Calculated properties

Q: What does r2SCAN molecular dynamics give for the recoil ejection of AlF from the surface of pristine Al(111) after an uptake of 7.3 F atoms nm⁻² (outward normal recoil on the AlF moiety as a whole, bridging ligands shared with neighbours included, surface coordination 7 Al-Al/1 F-Al, Al 4.69 Å down from the highest atom, 0.83 nm² surface cell, 0 K, 5.364 eV, one trajectory)?
A: The AlF displacement along the outward normal at t = 12.7 fs is 0.59 Å, the AlF displacement along the outward normal at t = 23.1 fs is 1.02 Å, the AlF displacement along the outward normal at t = 37.01 fs is 1.53 Å, the AlF displacement along the outward normal at t = 53.89 fs is 2.05 Å, the AlF displacement along the outward normal at t = 74.13 fs is 2.56 Å and the AlF displacement along the outward normal at t = 97.78 fs is 3.05 Å.